First-principles data

AlInN2 in #31, (010) surface plane, 17.7 Å thick
functional: SevenNet-0 (machine-learned potential)
surface energy: 2.70 J/m2

fcc Ir, (001) surface plane, 21.1 Å thick
functional: MEAM (force field)
surface energy: 2.91 J/m2

CdPbS2 in #166, (10-10) surface plane, 3.5 Å thick
functional: SCAN
remark: doubtful: it includes the strain energy of another functional's geometry
surface energy: 0.53 J/m2

Na5Cl3Br2 in #12, (100) surface plane, 4.5 Å thick
functional: MACE-MPA-0+D3(BJ) (machine-learned potential)
surface energy: 0.34 J/m2

TaLaO4 in #119, (100) surface plane, 10.0 Å thick
functional: DFT-PBE
surface energy: 0.54 J/m2

CdHgSTe in #156, (11-20) surface plane, 6.5 Å thick
functional: PET-OMat-S (machine-learned potential)
surface energy: 0.13 J/m2

NbMnC2 in #194, (10-10) surface plane, 7.3 Å thick
functional: DFT-r2SCAN
remark: doubtful: it includes the strain energy of another functional's geometry
surface energy: 2.04 J/m2

β-MoSi2, (0001) surface plane, 8.8 Å thick
functional: DFT-r2SCAN
remark: doubtful: it includes the strain energy of another functional's geometry
surface energy: 2.14 J/m2

Fe in #225, (001) surface plane, 10.3 Å thick
functional: EAM (force field)
surface energy: 1.49 J/m2
experiment: Fe (bcc, Im-3m): mean surface energy 2.1 J/m²

Sn3Cu2AuNi6 in #164, (10-10) surface plane, 3.6 Å thick
functional: r2SCAN+rVV10
remark: doubtful: it includes the strain energy of another functional's geometry
surface energy: 1.79 J/m2

MoWSi4 in #12, (100) surface plane, 15.7 Å thick
functional: SevenNet-0 (machine-learned potential)
surface energy: 1.16 J/m2

L12 Ni3Pt in #221, (111) surface plane, 6.3 Å thick
functional: DFT (LDA)
remark: doubtful: it includes the strain energy of another functional's geometry
surface energy: 2.68 J/m2

MnGe in #198, (001) surface plane, 4.7 Å thick
functional: DFT (LDA)
remark: doubtful: it includes the strain energy of another functional's geometry
surface energy: 1.77 J/m2

Li in #225, (001) surface plane, 17.2 Å thick
functional: MEAM (force field)
surface energy: 0.41 J/m2

wurtzite GaN in P63mc, (10-10) surface, 8.3 Å film
functional: DFT-PBE
remark: doubtful: it includes the strain energy of another functional's geometry
surface energy: 1.61 J/m2

auricupride (AuCu3), (111) surface plane, 4.3 Å thick
functional: EAM (force field)
surface energy: 1.32 J/m2

CoIrGeSi in #4, (001) surface plane, 9.6 Å thick
functional: DFT-PBE
surface energy: 1.39 J/m2

AlLiPI in #160, (11-20) surface plane, 6.3 Å thick
functional: DFT-PBE
remark: doubtful: the cells may differ in a second way, such as a distortion that only some of them made, so their differences needn't come from the stated change
surface energy: -0.22 J/m2

NbCoPb in F-43m, (110) surface, 6.3 Å film
functional: DFT-PBEsol
surface energy: 2.05 J/m2

MnP-type NiSi in Pnma, (100) surface, 10.4 Å film
functional: PET-OMat-S (machine-learned potential)
surface energy: 1.97 J/m2

AgCo in #166, (11-20) surface plane, 6.7 Å thick
functional: DFT-PBEsol
surface energy: 1.43 J/m2

PtTiSiGe in #31, (100) surface plane, 3.7 Å thick
functional: DFT (LDA)
remark: doubtful: it includes the strain energy of another functional's geometry
surface energy: 1.54 J/m2

C49 TiSi2 in Cmcm, (001) surface, 8.8 Å film
functional: DFT (LDA)
surface energy: 1.96 J/m2

gamma-P3N5 in Imm2, (100) surface, 3.9 Å film
functional: LAK
remark: doubtful: it includes the strain energy of another functional's geometry
surface energy: 2.89 J/m2

L10 FeNi in #123, (110) surface plane, 7.0 Å thick
functional: RPBE
remark: doubtful: it includes the strain energy of another functional's geometry
surface energy: 2.44 J/m2

NiPdSi2 in #31, (100) surface plane, 5.1 Å thick
functional: PET-OMat-S (machine-learned potential)
surface energy: 1.29 J/m2

CdMgS2 in #156, (11-20) surface plane, 8.1 Å thick
functional: DFT (LDA)
surface energy: 0.58 J/m2

MgZn2O3 in C2, (100) surface, 14.5 Å film
functional: PET-OMAD-S (machine-learned potential)
surface energy: 1.22 J/m2

NbTaAsP in #44, (100) surface plane, 10.1 Å thick
functional: optB88-vdW
remark: doubtful: it includes the strain energy of another functional's geometry
surface energy: 2.48 J/m2

W2NbSi6 in #12, (100) surface plane, 11.9 Å thick
functional: MACE-MPA-0 (machine-learned potential)
surface energy: 2.33 J/m2

epsilon-SnAg3 in #59, (100) surface plane, 7.2 Å thick
functional: MACE-MPA-0 (machine-learned potential)
surface energy: 0.57 J/m2

TaHfN2 in #187, (11-20) surface plane, 4.6 Å thick
functional: DFT-PBE
surface energy: 2.31 J/m2